According to DFT (PBEsol), Pd randomly substituted for W in cubic W (Im-3m) (concentration of 3.0 per 100 host sites) has a minimum Pd–Pd nearest-neighbor distance of 2.79 Å, a d_min(Pd–W) of 2.70 Å and a minimum W–W nearest-neighbor distance of 2.66 Å.